Computed values

Task: estimate the r2SCAN meta-GGA result for a Ga atom (neighbours O at 1.87, 1.88 and 1.91 Å; H at 1.52 Å; nearest metal Ga at 2.89 Å; 1.52 Å from the defect) at interstitial H (charge -1; as H on metal; nearest metals Ga at 1.5 Å, Zn at 2.5 Å, In at 2.6 Å, Zn at 2.9 Å and In at 3.3 Å) in non-crystalline InGaZnO4 formed by cooling at 270 kelvin per picosecond (remark: not checked against measurements; a learned potential made the glass; usually not the lowest form at this charge; without the cell's charged background, about 0.2 eV higher per unit of positive charge; with the core hole its sign may differ).
Answer: initial-state Ga 1s core-level shift (CLS) from the mean Ga binding energy in the defect-free film 0.01 eV and defect-induced initial-state shift in the Ga 1s binding energy of the same atom -0.08 eV